First-principles data

Calculations on GeCO$_2$Cl (space group C2/m, no. 12) (lattice parameters set to PbCO$_2$Cl values) with DFT-HSE06 yield a calculated bandgap of 3.43 eV.